* Cu4Zn3 (Immm), at 7.5 gigapascals: r2SCAN volume 11.7 Å³ per atom